First-principles data

r²SCAN+U run on SrSmFeO4 in Aem2, (100) surface finished: surface energy = 1.11 J/m2